First-principles data

The etch step (*Si)3Si• + SF6(g) → (*Si)3SiF + SF5(g) (the dangling bond taking F from SF6) on Si(111) capped by a monolayer of F, one on each topmost Si (1.15 nm² cell) was studied in r²SCAN+rVV10, where its zero-point correction to the activation barrier (from the adsorbed state) equals -0.08 eV, its zero-point correction to the transition-state energy (relative to the separated reactants) equals -0.07 eV, its zero-point correction to the adsorption energy before reaction equals 0.01 eV and its zero-point correction to the reaction energy (from the separated reactants to the separated products) equals -0.08 eV.

Within r²SCAN+rVV10, an N atom (in C2H6N; bonded to 2 C, and to 2 Ru of the surface) of the adsorbed product of the step Hf(NMe2)4 → Hf(NMe2)3* + NMe2* on bare Ru(0001) (coverage 0.99 per nm²) (remark: the product may have lower forms) is found to have a bond length N-C of 1.46 Å, a shortest bond length N-Ru (to the surface) of 2.11 Å, a longest bond length N-Ru (to the surface) of 2.21 Å and a height above the adsorbate-free surface's top heavy atom of 1.8 Å.

Within r²SCAN+rVV10, wurtzite ZnO with Mg on 25% of the cation sites (stress-free, one quasi-random Zn36Mg12O48 cell, single domain) is found to have a clamped-ion piezoelectric constant e33 of -0.54 C/m², an internal-strain part of the piezoelectric constant e33 of 1.95 C/m² and a clamped-ion elastic constant C33 of 299 GPa.

Within r2SCAN, an O atom (bonded to 1 In, 1 Ga and 1 Zn; 2.93 Å from the defect) at interstitial H (charge -1; as a hydroxyl; nearest metals Zn at 2.6 Å, Zn at 2.7 Å, In at 2.7 Å, Ga at 3.1 Å and Ga at 3.3 Å) in InGaZnO4 in the amorphous state (remark: not checked against measurements; a learned potential made the glass; metals trap two of the electrons, and in HSE06 such forms are almost never as stable as charge +1; includes a lasting rearrangement of the glass; without the cell's charged background, about 0.2 eV higher per unit of positive charge; with the core hole its sign may differ) is found to have an initial-state O 1s binding-energy shift (relative to its element's mean in the defect-free film) of -0.08 eV and an initial-state O 1s binding-energy shift (relative to the same atom without the defect) of -0.01 eV.

the gas-phase reaction BiPh3 + NH3 → BiPh2(NH2) + C6H6 was studied in CCSD(T)//PBE0-D3(BJ) (remark: not checked against measurements; the barrier from the reactants' complex may be much higher), where its activation enthalpy at 298 K (one step, from separated reactants) equals 167.5 kJ/mol.

Zr replacing In in c-In2O3 (on the 24d site with 6 O neighbours at a mean 2.19 Å) was studied in r²SCAN with HSE06 band edges + a hydrogenic model with r²SCAN's band mass (remark: less sure for a partly filled d or f shell; the host's gap may be too narrow; this method missed its lab check), where its transition level above valence band (+1/0) equals 2.58 eV and its transition level below conduction band (+1/0) equals 0.03 eV.

cubic Laves phase Be2Nb (r2SCAN structure) was studied in LAK + Boltzmann transport with a constant mean free path (remark: the same calculation in r2SCAN missed its lab check), where its ordinary weak-field Hall coefficient at 295 K (negative if electron-like) equals 2.21 ×10⁻¹⁰ m³/C.

Within rev-vdW-DF2 on r²SCAN+rVV10 geometries, the reaction Si-N + H2S → Si-SH + H-N of one molecule with one Si-N bond in hydrogenated amorphous silicon carbonitride (SiCN:H) with 39% H (modelled as Si36N22C28H54) (at one 1.81 Å bond picked as typical, with the attacked Si bonded to 1 H, 1 N and 2 C, and the leaving N to 3 Si at angles of 109° and 123° to the bond) (remark: the same calculation in r2SCAN+rVV10 missed its lab check on reaction energies; the glass is a bond-switching model; includes a lasting rearrangement of the glass) is found to have a reaction energy (from the free gas and the empty glass, negative if favourable) of 0.33 eV.

an antiparallel bilayer of MoS2 midway between AbA BaB and AbA CbC stacking (sites lettered from the bottom, anions in capitals) was studied in rev-vdW-DF2 (remark: not checked against measurements; sensitive to the choice of valence shells), where its energy relative to AbA BaB stacking equals 21.21 meV per unit cell and its interlayer spacing between the facing atomic planes equals 3.165 Å.

Within PBEsol, vacancy-compensated Sr-doped Pca2₁ HfO2, Sr on 3.12% of cation sites and vacancies on 1.56% of O sites ((111) film at 0% biaxial strain, one quasi-random Hf31SrO63 cell, uniform polarization reversal through the tetragonal structure) (remark: not checked against measurements; the tetragonal structure is distorted) is found to have a switching barrier of 62.6 meV per formula unit, an energy of the reversed state relative to the start, with the dopants left in place of 26.7 meV per formula unit and a spontaneous polarization (half the charge switched along c) of 49.7 μC/cm².

Within r2SCAN, an O atom (neighbours Ga at 1.84 Å (which has 4 O), Zn at 1.88 Å (4 O), In at 2.13 Å (5 O); 3.94 Å from the defect) at interstitial H (charge -1; as H on metal; nearest metals Zn at 1.7 Å, Ga at 1.7 Å, Ga at 3.1 Å, Ga at 3.4 Å and Zn at 3.5 Å) in amorphous In-Ga-Zn oxide (In:Ga:Zn = 2:2:1) (remark: not checked against measurements; a learned potential made the glass; usually not the lowest form at this charge; without the cell's charged background, about 0.2 eV higher per unit of positive charge; with the core hole its sign may differ) is found to have an initial-state O 1s binding-energy shift (relative to its element's mean in the defect-free film) of -0.21 eV and an initial-state O 1s binding-energy shift (relative to the same atom without the defect) of 0.27 eV.

A C atom (bonded to 2 N, and to 3 W of the surface) of intact adsorbed 1,3-dimethylimidazol-2-ylidene on clean W(110) (coverage 0.88 per nm²) was studied in r²SCAN+rVV10, where its bond length C-N equals 1.47 Å, its shortest bond length C-W (to the surface) equals 2.11 Å, its longest bond length C-W (to the surface) equals 2.44 Å and its height above the adsorbate-free surface's top heavy atom equals 1.6 Å.

Within r²SCAN+rVV10, Ir_5 adsorbed on pristine β-Si3N4(0001) (lowest flat-lying form) (remark: the surface is metastable, as it has a lower form; the flat form isn't level) is found to have a shortest Ir-Ir distance within the cluster of 2.38 Å, a shortest distance to a surface N atom of 1.93 Å, a net Bader charge on the cluster of -0.63 e, a net Hirshfeld spin moment on the cluster of 1.0 μB and an adhesion energy against the free cluster frozen in this shape (positive if bound) of 20.24 eV.

the electron-induced dipolar dissociation of gaseous NbI3 into I⁻ and NbI2⁺ was studied in PBE0-D3(BJ)//ωB97X-D3(BJ) (remark: not checked against measurements), where its thermochemical threshold energy at 0 K equals 7.63 eV.

Within optB88-vdW//rev-vdW-DF2, the reaction ZnF* → Zn* + F* on Mo(110) (remark: this method puts whole depositions too far uphill) is found to have a reaction energy (each species adsorbed separately) of -0.31 eV.

Within HSE06, substitutional N at the O site in a-InGaZnO with In:Ga:Zn = 1:1:4 (at an O site originally bonded to Zn at 1.91 Å, Zn at 1.95 Å, Zn at 1.96 Å, In at 2.18 Å) (remark: a learned potential made the glass; not checked against measurements, and a related check on crystals missed; a single hole may be bound too weakly; one site in one model) is found to have an effective correlation energy U of 0.54 eV.

Within PBEsol ΔSCF on r²SCAN+rVV10 geometries, a Zr atom (in C7H12NOZr; bonded to O, N and 5 C, and to O of the surface) of the adsorbed product of the step O-Zr(C5H5)(NMe2)2* + H2O → O-Zr(C5H5)(NMe2)(OH)* + HNMe2 (earlier: ZrCp(NMe2)3 binds at O-H and loses NMe2 as HNMe2) on α-cristobalite SiO2(101) surface with 4.9 single silanol groups per nm² (coverage 0.61 per nm²) (remark: not checked against measurements; the product may have lower forms; less sure for a transition metal in a compound) is found to have a core-level Zr 3d5/2 binding-energy shift (relative to Zr bonded to 3 N and 5 C in gaseous ZrCp(NMe2)3) of 1.38 eV.

Within HSE06+rVV10 on r²SCAN+rVV10 geometries, an Mg adatom on suspended graphene with a V_4 vacancy (a C atom plus its three nearest neighbours) (remark: the same calculation in r2SCAN+rVV10 missed its lab check) is found to have a binding energy (at its deepest site, against the free atom, positive if bound) of 1.40 eV, an energy relative to the free atom (at the transition state for passing through) of -1.39 eV, an energy relative to an adatom on the pristine sheet (at its deepest site) of -1.23 eV and an energy relative to an adatom on the pristine sheet (at the transition state for passing through) of -1.21 eV.

Within r²SCAN + defect scattering theory, an Al antisite on the Cu site in Al2Cu in I4/mcm (remark: not checked against measurements) is found to have a residual resistivity in the dilute limit (averaged over directions) of 1.45 μΩ cm per at.%, a residual resistivity in the dilute limit (along a) of 1.53 μΩ cm per at.% and a residual resistivity in the dilute limit (along c) of 1.29 μΩ cm per at.%.

Within ωB97X-D3(BJ), gaseous ClF3 (name: chlorine trifluoride) is found to have a shortest Cl-F distance (center to ligand) of 1.597 Å, a longest Cl-F distance (center to ligand) of 1.691 Å, a smallest F-Cl-F angle of 87 degrees and a largest F-Cl-F angle of 174 degrees.

A vacancy of O in HfSiO4 in I41/amd (net spin 1 μB at charge +1 and 0 μB at charge 0) was studied in r2SCAN (remark: one charge is never the lowest (negative U); such values missed their lab check), where its relaxation energy (charge +1, from the geometry of charge 0) equals 1.37 eV, its Huang Rhys factor (charge +1, from the geometry of charge 0) equals 40, its effective phonon energy (charge +1, along the +1/0 configuration coordinate) equals 29 meV, its relaxation energy (charge 0, from the geometry of charge +1) equals 1.39 eV, its Huang Rhys factor (charge 0, from the geometry of charge +1) equals 38 and its effective phonon energy (charge 0, along the +1/0 configuration coordinate) equals 31 meV.

Within LAK on r²SCAN geometries, an O atom (bonded to 3 Ga; 2.36 Å from the defect) at interstitial H (charge -1; as H on metal; nearest metals Ga at 1.6 Å, Ga at 2.4 Å, Ga at 2.9 Å, Ga at 3.0 Å and Zn at 3.1 Å) in amorphous ternary oxide containing gallium and zinc in a mole ratio of 5 to 1 (remark: such values missed their lab check; a learned potential made the glass; usually not the lowest form at this charge; the sign means little, as η is near 1) is found to have a quadrupole coupling C_Q of ¹⁷O of 5.69 MHz.

Within B2GP-PLYP-D3(BJ)//ωB97X-D3(BJ), dissociative electron attachment to gas-phase PS2 yielding S⁻ and PS (remark: not checked against measurements) is found to have a thermochemical threshold energy at 0 K of 1.15 eV.

Within PBE0-D3(BJ)//ωB97X-D3(BJ), gaseous Ga(NHMe)3 (name: tris(methylamido)gallium) (remark: not checked against measurements; the ion is at best metastable) is found to have an adiabatic electron affinity of -0.14 eV and an anion vertical detachment energy of 0.65 eV.